otherwise H-terminated Si(001)-(2×1), reaction GaCl3(g) → GaCl2* + Cl* (dissociative adsorption) at the two atoms of one dimer (bare Si and bare Si), 2.36 nm² cell by r²SCAN+rVV10 (remark: not checked against measurements) => adsorption energy before reaction (negative if bound) -1.69 eV
hydroxylated Al₂O₃(0001) of the α phase, with 15.3 bridging OH groups per nm², reaction O-H* + InCp → O-In* + CpH (first ligand exchange), 1.37 nm² cell by r²SCAN+rVV10 (remark: not checked against measurements) => adsorption energy before reaction (negative if bound) -0.55 eV, reaction energy (from the separated reactants to the separated products) 0.42 eV, reaction energy (from the separated reactants to the separated products, at the best site found) -0.01 eV, reaction energy (from the separated reactants to the adsorbed products, before desorption) 0.06 eV, desorption energy of the gaseous product 0.35 eV
H-covered diamond(111), reaction Cl(g) + H* → HCl(g) (abstraction by a radical) at a surface C atom, 0.88 nm² cell by RPBE//r²SCAN+rVV10 (remark: not checked against measurements) => adsorption energy before reaction (negative if bound) -1.07 eV, reaction energy (from the separated reactants to the separated products) -0.27 eV
pristine GaN(101̄0), etch step CF3I(g) → CF3 (on 1 Ga) + I (on 1 Ga), where the CF3 is held only through its F, with no bond from its C to the surface (CF3I breaking its C-I bond), 0.99 nm² cell by RPBE//r²SCAN+rVV10 (remark: not checked against measurements) => adsorption energy before reaction (negative if bound) -0.30 eV
clean niobium (110) surface, reaction H2O → OH* + H* (dissociative adsorption), 1.23 nm² cell by RPBE//r²SCAN+rVV10 (remark: not checked against measurements) => adsorption energy before reaction (negative if bound) -0.22 eV, reaction energy (from the separated reactants to the product) -2.26 eV
α-cristobalite SiO₂(101) terminated by 4.9 non-geminal single silanol groups per nm², reaction O-Fe(C5H5)* + NH3 → O-Fe(NH2)* + CpH (co-reactant's ligand exchange; following O-H* + FeCp2 → O-Fe(C5H5)* + CpH; the grafted Fe is bonded to one O and one OH of the surface), 1.63 nm² cell by r²SCAN+rVV10 (remark: not checked against measurements) => adsorption energy before reaction (negative if bound) -0.95 eV, reaction energy (from the separated reactants to the separated products) 0.74 eV, reaction energy (from the separated reactants to the separated products, at the best site found) 0.68 eV, reaction energy (from the separated reactants to the adsorbed products, before desorption) -0.42 eV, desorption energy of the gaseous product 1.16 eV
H-terminated Ge(110), reaction Si2Cl6(g) + H* → SiCl3* + SiHCl3(g) (exchange with a surface group; the two bonds swap partners) at a surface Ge atom, 1.36 nm² cell by rev-vdW-DF2//r²SCAN+rVV10 (remark: not checked against measurements) => adsorption energy before reaction (negative if bound) -0.35 eV, reaction energy (from the separated reactants to the separated products) -0.36 eV, reaction energy (from the separated reactants to the adsorbed products, before desorption) -0.68 eV, desorption energy of the gaseous product 0.32 eV
hydroxylated monoclinic HfO₂(1̄11) surface bearing 2.3 terminal OH and 2.3 bridging OH per nm², reaction O-H* + SiH2Me2 → O-SiHMe2* + H2 (first ligand exchange), 1.31 nm² cell by RPBE//r²SCAN+rVV10 (remark: not checked against measurements) => adsorption energy before reaction (negative if bound) 0.21 eV, reaction energy (from the separated reactants to the separated products, at the best site found) -0.65 eV